Simulation summary

The (100) surface of MoZn4In8Sn3Sb15Te in Pm was studied in r²SCAN+rVV10, where its surface energy equals 0.59 J/m2. The (111) surface of HfCoCuSn in F-43m was studied in r2SCAN, where its surface energy equals 1.56 J/m2. The (010) surface of CaSc7V7O28(SO4) in Fmm2 was studied in r2SCAN, where its surface energy equals 0.58 J/m2. The (41-50) surface of Pd3Pb3Bi4 in R-3 was studied in r²SCAN+rVV10, where its surface energy equals 0.66 J/m2.